Computed values

monoclinic ZrTaSi$_{2}$ [P2$_{1}$/m, no. 11] (-2.4% [001] uniaxial strain) was studied in MS2, where its density of states within about 0.2 eV of the Fermi level equals 0.443 states/eV per atom.

Within r²SCAN, a freestanding sheet of NiPd$_{5}$Br$_{2}$ is found to have a density of states within about 0.2 eV of the Fermi level of 1.204 states/eV per atom, a spin polarisation near the Fermi level of -61.97 % and a largest spin moment on one atom of 1.348 μB.

Within r²SCAN, TaSi4C5 [P3m1] (-1.5% biaxial strain in the (0001) plane) is found to have a density of states within about 0.2 eV of the Fermi level of 0.273 states/eV per atom, an energy relative to the unstrained cell of 9.025 meV/atom and a mean in-plane stress, positive in tension of -8.621 GPa.

hexagonal ZrMoN$_{2}$ [P-6m2, no. 187] was studied in GGA-PBEsol, where its density of states within about 0.2 eV of the Fermi level equals 0.534 states/eV per atom and its mean Fermi velocity equals 2.590 10⁵ m/s.

cubic silicon (Si) [Pm-3m, no. 221] (at 10 gigapascals) was studied in GGA-PBE, where its density of states within about 0.2 eV of the Fermi level equals 0.403 states/eV per atom, its mean Fermi velocity equals 13.30 10⁵ m/s, its shear modulus (Hill average) equals 29.45 GPa, its Young's modulus (Hill average) equals 82.68 GPa, its elastic constant C11 equals 305.6 GPa and its elastic constant C12 equals 61.93 GPa. As measured, Si (Fd-3m) at ambient pressure has a shear modulus of 63.7 GPa (300 K). As measured, Si (phase not stated) at ambient pressure has a Young's modulus of 160 GPa (polycrystal, microscale structure).

Within GGA-PBE, CoCu [Pmm2] (-0.75% biaxial strain in the (001) plane) is found to have a density of states within about 0.2 eV of the Fermi level of 1.055 states/eV per atom, a spin polarisation near the Fermi level of -69.00 % and a largest spin moment on one atom of 1.552 μB.

Within GGA-PBE, orthorhombic ScIrPd [Imma, no. 74] is found to have a density of states within about 0.2 eV of the Fermi level of 0.939 states/eV per atom.

Within GGA-PBEsol, AlIn3N2As2 [Pm] (-0.75% uniaxial strain along [100]) is found to have a density of states within about 0.2 eV of the Fermi level of 0.123 states/eV per atom, an energy relative to the unstrained cell of 0.149 meV/atom and a uniaxial stress, positive in tension of -0.320 GPa.

trigonal Pt$_{2}$Au [P-3m1, no. 164] (in the unit cell of Pt$_{2}$Pd) was studied in GGA-PBE, where its density of states within about 0.2 eV of the Fermi level equals 1.163 states/eV per atom and its mean Fermi velocity equals 4.148 10⁵ m/s.

body-centered cubic molybdenum was studied in optB86b-vdW, where its density of states within about 0.2 eV of the Fermi level equals 0.626 states/eV per atom, its mean Fermi velocity equals 7.954 10⁵ m/s, its shear modulus (Hill average) equals 123.3 GPa, its Young's modulus (Hill average) equals 321.6 GPa, its elastic constant C11 equals 482.1 GPa and its elastic constant C12 equals 169.7 GPa. Measurements on it find a shear modulus of 116 GPa (bcc), a Young's modulus of 317 GPa (bcc, 293 K), a C11 of 455 GPa (single crystal) and a C12 of 172 GPa (single crystal, 293 K).

NiAs-type ZrTe [P63/mmc] was studied in GGA-PBEsol, where its density of states within about 0.2 eV of the Fermi level equals 0.375 states/eV per atom.

Au6GaSb [Pmm2] was studied in DFT-LDA, where its density of states within about 0.2 eV of the Fermi level equals 0.323 states/eV per atom.